Simulation summary

When a near-interface Si dangling bond with three C back-bonds at SiO2 on both polar faces of 4H-SiC, in model 3 (0.6 Å into the 4H-SiC from interface 1, the Si face, (0001), of 4H-SiC against SiO2, total charge 0, reaction: Si• + HCl → Si-Cl + H) is calculated with DFT (r2SCAN) (remark: one path at one site in one model; the released atom ends up bonded, not free; not checked against measurements), the activation energy of the forward reaction is 0.52 eV, the reverse barrier is 2.93 eV and the E_FS − E_IS is -2.41 eV.